First-principles data

| Formula | Space group | Theory | Bulk modulus [GPa] |
|---|---|---|---|
| Ag<sub>7</sub>Au | C2/m | GFN1-xTB (tight binding) | 110 |